DFT results

Crystal; System; Functional; Remark; Energy of the final state relative to the neutral passivated site alone and an electron at the conduction edge of In0.5Ga0.5As [eV]
an As dangling bond (backed by one As, one Ga and one In) near the interface of Al2O3 on As-terminated In0.5Ga0.5As(001); 1.3 Å into the In0.5Ga0.5As from interface 1, the upper As-terminated (001) face of In0.5Ga0.5As against Al2O3, total charge -1, reaction: As-H → bare As + H in a nearby bond; hybrid DFT (HSE06); "one path at one site in one model; the bonds that change differ from those named; an end point may not be fully relaxed; may include a change elsewhere in the stack; the path dips below its end; not checked against measurements"; 0.80